Simulation summary

Au3Cu5 [Cmmm, #65] was studied in EAM (force field) (remark: without LO-TO splitting), where its highest Γ-point phonon frequency equals 208 1/cm.

Cd3HgTl4Cl4 [I-42m, #121] (+2.4% biaxial strain in the (001) plane) was studied in r2SCAN (remark: without LO-TO splitting), where its highest Γ-point phonon frequency equals 111 1/cm.

SiSSe [Ima2, #46] was studied in HSE06+D3 (remark: without LO-TO splitting), where its highest Γ-point phonon frequency equals 603 1/cm.

ZrVBi [I4/mmm] was studied in HSE06 (remark: without LO-TO splitting), where its highest Γ-point phonon frequency equals 273 1/cm.

Within PET-OMat-S (machine-learned potential), YZr3 [P4/mmm, #123] (remark: without LO-TO splitting) is found to have a highest Γ-point phonon frequency of 168 1/cm.

Within MACE-MPA-0 (machine-learned potential), SrAuSb [P-6m2] (+0.8% uniaxial strain along [11-20]) (remark: without LO-TO splitting) is found to have a highest Γ-point phonon frequency of 142 1/cm.

Within HSE06, CrTiCN [R3m, #160] (at 7.5 GPa) (remark: without LO-TO splitting) is found to have a highest Γ-point phonon frequency of 737 1/cm.

LuTeF [R-3m, #166] was studied in PET-MAD-S 1.6 (machine-learned potential) (remark: without LO-TO splitting), where its highest Γ-point phonon frequency equals 422 1/cm.

MgSnZn2Te4 [C2/m] was studied in PBEsol (remark: without LO-TO splitting), where its highest Γ-point phonon frequency equals 208 1/cm.

Within r2SCAN, FrRb2TaO4 [I-42m, #121] (remark: without LO-TO splitting) is found to have a highest Γ-point phonon frequency of 831 1/cm.

Within r2SCAN+D4, Bi2S2Se [Immm, #71] (remark: without LO-TO splitting) is found to have a highest Γ-point phonon frequency of 216 1/cm.

Within rVV10, ZrReS4 [Cm, #8] (remark: without LO-TO splitting) is found to have a highest Γ-point phonon frequency of 375 1/cm.